Simulation summary

Formula & Space group & Case & Functional & Remark & VBM depth below vacuum [eV] \\
\hline
monoclinic Ag₂SiSe₃ & P2₁/c & (0 1 0) facet, 10.3 Å thick & DFT (r2SCAN) & - & 5.6 \\
CsBeCl3 & C2/m & (110) surface, 7.0 Å film & DFT (r2SCAN) & - & 6.7 \\
monoclinic In₅Ga₃Te₄Se₄ & Cm & 2D sheet, 1-layer & r²SCAN+D3(BJ) & doubtful & 5.4 \\
trigonal AlBNP & P3m1 & (112̄0) facet, 9.5 Å thick & hybrid DFT (HSE06) & - & 5.5 \\
Al4P2AsSb & P3m1 & (11-20) surface, 8.0 Å film & DFT (r2SCAN) & - & 5.4 \\
trigonal Ac₂SiBr₂ & P3̄m1 & 2D sheet, 2-layer & rev-vdW-DF2 & - & 4.8 \\
monoclinic ZnSnAsSb & Cc & (0 1 0) facet, 4.3 Å thick & hybrid DFT (HSE06) & - & 5.3 \\
rhombohedral InS & R3̄m & 2D sheet, 2-layer & HSE06+D3 & - & 6.6 \\
orthorhombic HfGeO₄ & P2₁2₁2 & (0 1 0) facet, 10.0 Å thick & DFT-PBEsol & - & 6.5 \\
Rb₂O & - & (101̄0) thin film, slab thickness of about 14 Å & hybrid DFT (HSE06) & - & 2.0 \\
orthorhombic BaSr₂RhO₅ & Immm & (1 0 0) facet, 3.8 Å thick & HSEsol & doubtful: this k-mesh is coarse for a metal & 3.6 \\
Ag3MnF7 & Cm & (010) surface, 10.6 Å film & DFT (r2SCAN) & - & 6.1 \\